{"compound": "InGaO₃", "space_group": "R3̄", "system": "carriers: electrons", "method": "a thermal average over PBEsol's bands (fitted to HSE06's)", "electron conductivity mass m*c from the HSE06 band structure [m_0]": 0.236}
{"compound": "Na2PdH4", "space_group": "I4/mmm", "system": "carriers: electrons", "method": "a thermal average over PBEsol's bands (fitted to HSE06's, with spin-orbit coupling)", "electron conductivity mass m*c from the HSE06 band structure [m_0]": 0.492}
{"compound": "ZnAl2SnAs4", "space_group": "I-42m", "method": "a thermal average over PBEsol's bands (fitted to HSE06's, with spin-orbit coupling)", "electron conductivity mass m*c from the HSE06 band structure [m_0]": 0.188}
{"compound": "Be₄GeO₆", "space_group": "P3", "system": "carriers: electrons", "method": "a thermal average over PBEsol's bands (fitted to HSE06's)", "electron conductivity mass m*c from the HSE06 band structure [m_0]": 0.549}